Calculated properties

According to r2SCAN meta-GGA, an O atom (bonded to 1 In and 2 Ga; 3.84 Å from the defect) at interstitial H (charge -1; as a hydroxyl; nearest metals Zn at 2.3 Å, In at 2.6 Å, Zn at 2.9 Å, In at 2.9 Å and Ga at 2.9 Å) in amorphous InGaZnO4 of low density (5.53 g/cm³) (remark: such values missed their lab check; a learned potential made the glass; metals trap two of the electrons, and in HSE06 such forms are almost never as stable as charge +1) has a C_Q (e²qQ/h) of ¹⁷O of 6.03 MHz and an electric-field-gradient (EFG) asymmetry η of 0.10.

According to r2SCAN meta-GGA, an O atom (bonded to 2 In and 1 Ga at 1.83 to 2.11 Å) in amorphous oxide with a metal composition of In:Ga:Zn = 3:1:2 (defect-free, quenched sample 2) (remark: such values missed their lab check; a learned potential made the glass) has a C_Q (e²qQ/h) of ¹⁷O of -4.63 MHz and an electric-field-gradient (EFG) asymmetry η of 0.66.

According to HSE06 on r²SCAN geometries, an O atom (bonded to 1 Ga and 3 Zn; 3.26 Å from the defect) at an O vacancy (charge 0; the missing O was bonded to 1 In, 1 Ga and 2 Zn; nearest metals Ga at 1.7 Å, Zn at 1.9 Å, Zn at 2.0 Å, In at 2.9 Å and Ga at 3.2 Å) in amorphous oxide with a metal composition of In:Ga:Zn = 4:2:3 (remark: such values missed their lab check; a learned potential made the glass) has a C_Q (e²qQ/h) of ¹⁷O of 2.57 MHz.

At the HSE06 on r²SCAN geometries level, an O atom (bonded to 1 In and 3 Zn; 2.98 Å from the defect) at an O vacancy (charge +2; the missing O was bonded to 2 In and 1 Zn; nearest metals In at 2.1 Å, Zn at 2.2 Å, In at 2.3 Å, Zn at 2.9 Å and In at 2.9 Å) in amorphous In-Zn oxide (In:Zn = 1:1) (remark: such values missed their lab check; a learned potential made the glass) shows a C_Q (e²qQ/h) of ¹⁷O of -2.21 MHz.